GaAlS$_{3}$(0001) surface (space group P$\bar{3}$m1, no. 164) / HSE06, with the vacuum from r²SCAN+rVV10 / ionisation energy by HSE06 at the most stable face: 7.97 eV / electron affinity by HSE06: 5.16 eV
ScCuSn (space group F-43m) / B3LYP / density: 6.10 g/cm³
V8Pt (space group I4/mmm), (101) surface / PBE / surface energy: 2.63 J/m2
LaCuSbAs (space group P4/nmm, no. 129) / PBEsol / volume: 22.0 Å³/atom
Si: the Si(001) surface with 3 Ge added, structure 6394f3 / our DFT code (PBEsol) / energy from the start: -0.36 eV
Sr$_{2}$Pt$_{2}$Zn(001) surface (space group Immm, no. 71) / PBE / work function: 2.22 eV
Ca$_{2}$CuZn$_{2}$P$_{3}$ (space group P6$_{3}$/mmc, no. 194) / r²SCAN+rVV10 / density: 4.12 g/cm³ / energy above competing phases: -1 meV/atom / cohesive energy: 3.73 eV/atom
In2O3: In2O3 with 1 N and 2 Sn added, and 2 In removed, in charge state +1, structure b78e42 / our DFT code (PBEsol) / energy from the start: -0.09 eV
FeB-type YNi / r²SCAN / formation energy: -0.37 eV/atom
Ba$_{3}$S$_{4}$I$_{2}$ (space group C2/c, no. 15) / r²SCAN+rVV10 / density: 4.45 g/cm³ / energy above competing phases: -24 meV/atom / cohesive energy: 4.29 eV/atom
CuAu-ordered CuAlSe$_{2}$ (space group P$\bar{4}$m2, no. 115) / DD-r²SCANH with spin-orbit coupling / calculated band gap: 2.31 eV; vs experiment: CuAlSe2 (I-42d): band gap 2.7 eV
Li1 O4 V1 Zn1 (space group #146), gap: HSE06, wavelength: 589, thickness: 500 / r²SCAN with independent particles and HSE06's gap, at 589 nm / refractive index at 589 nm, if that lies below the direct gap: 1.94 / birefringence at 589 nm, if that lies below the direct gap: 0.014
Li$_{3}$AgO$_{2}$ (space group Ibam, no. 72) / r²SCAN / net magnetic moment: 0.00 μB/atom
Hf2Sb (space group C2/m), (001) surface / r²SCAN+rVV10 / work function: 3.83 eV
FrPaO3 (space group Pm-3m) / r²SCAN+rVV10 / calculated band gap: 3.02 eV
Nb$_{3}$Rh$_{2}$Pb$_{2}$ (space group I4/mmm, no. 139) / r²SCAN+rVV10 / net magnetic moment: 0.00 μB/atom
UTiO$_{5}$ (space group P222$_{1}$, no. 17) / HSE06 / calculated band gap: 2.36 eV
Ac$_{2}$ThNi$_{4}$ (space group P6/mmm, no. 191) / r²SCAN / formation energy: -0.27 eV/atom
WNiP(210) surface (space group Pnma, no. 62), no spin / r²SCAN / surface energy: 1.37 J/m2
K$_{2}$PbF$_{6}$ (space group P$\bar{3}$m1, no. 164) / r²SCAN+rVV10 / mean electron effective mass: 0.95 m_e
GaN: the GaN(10−10) surface with 2 Cl and 1 H added, structure f6f2f6 / our DFT code (PBEsol) / energy from the start: -0.27 eV
EuMg$_{2}$N$_{2}$ (space group P$\bar{3}$m1, no. 164) / r²SCAN / volume: 13.9 Å³/atom
LiMgHfPd(001) surface (space group P4/nmm, no. 129) / PET-MAD (on structures that it relaxed, not DFT) / barrier to splitting gaseous N2 by a learned potential, which relaxed the structures: 0.11 eV / barrier to splitting adsorbed N2 by a learned potential, which relaxed the structures: 1.47 eV
WS$_{2}$ containing 10^20.56 Nb atoms/cm³, grown at 1050 °C and anion richness 0.8 (0 = anion-poor, 1 = anion-rich) / VASP (PBEsol with hybrid band edges) (remark: an upper limit) / log10 of the compensating charge per cm³: 12